DFT results

FeZrCl6 in P-31c was studied in r2SCAN+U+rVV10 (remark: the magnetic order is undecided), where its magnetic moment equals 0.00 μB per atom. The (11-20) surface of LuGaO3 in P63cm was studied in r²SCAN, where its specific surface energy equals 1.03 J m⁻². Ga2SbP in I-42d was studied in r2SCAN+rVV10, where its phononic thermal conductivity κph parallel to the crystallographic a axis at room temperature from the BTE at the r2SCAN level equals 28.51 W/m-K, its r2SCAN lattice thermal conductivity κL in the b direction at room temperature from the phonon Boltzmann equation equals 28.51 W/m-K, its lattice thermal conductivity κL in the c direction at room temperature from the phonon BTE with the r2SCAN functional equals 25.21 W/m-K, its thermal-conductivity-weighted median phonon mean free path at room temperature from r2SCAN BTE calculations equals 285.6 nm, its κL (avg., isotopically pure, 300 K, r2SCAN-BTE) equals 28.51 W/m-K and its four-phonon contribution to the total scattering rate of heat-carrying phonons at room temperature (BTE, r2SCAN) equals 13.7 %. MgMo₂O₄ in No. 119 was studied in r²SCAN, where its shear modulus equals 67 GPa and its Young modulus equals 177 GPa.